r2SCAN+rVV10 shifted to the HSE06 gap run on KAgCeCl6 in P-31c finished: refractive index at long wavelengths = 1.86, electronic permittivity = 3.46, refractive index at 589 nm = 2.31, birefringence at long wavelengths = 0.125, birefringence at 589 nm = 0.595, onset of direct absorption at 1 per μm = 2.19 eV
r2SCAN run on VCo6Si in #123 (remark: elastically unstable) finished: density = 8.27 g/cm³
r2SCAN+rVV10 run on K2MnHf3S8 in #160 finished: formation energy = -1.68 eV per atom
r2SCAN+rVV10 run on Ba2Au2SbAs in #187 finished: shear modulus = 32.2 GPa, Young's modulus = 81.3 GPa, Poisson ratio = 0.26, density = 8.30 g/cm³, hydrostatic bulk modulus = 53.8 GPa, universal anisotropy index = 0.25
r2SCAN run on LaMg2PtAu in #107 finished: permittivity at 633 nm (ε1) = -9.9, permittivity at 633 nm (ε2) = 15
r2SCAN run on TaBe12 in #139 finished: bulk modulus = 140 GPa
r2SCAN+rVV10 run on Cs4PoSe in #123 finished: mean Bader basin volume (Cs) = 43.0 Å³, mean Bader basin volume (Po) = 69.8 Å³, mean Bader basin volume (Se) = 53.1 Å³
r2SCAN+rVV10 shifted to the HSE06 gap run on C17H11BCl2F2N2O2 in P-1 finished: refractive index at 589 nm (at 50° from c) = 1.64, refractive index at 589 nm (at 45° from a) = 2.24, refractive index at 589 nm (at 44° from b) = 3.60
r2SCAN+U run on Fe2Ti3Nb(PO4)6 in #1 finished: energy above hull = 31 meV/atom, density = 3.37 g/cm³
HSE06 run on Fe3VSb2(PO4)6 in #1 finished: calculated band gap = 2.47 eV
r2SCAN run on Cs2CmF6 in #164 finished: calculated band gap with spin-orbit coupling = 0.55 eV
r2SCAN+rVV10 run on RaSbO2At in #63 finished: electron mass (along c) = 0.60 m_e, electron mass (along a) = 0.83 m_e, electron mass (along b) = 0.87 m_e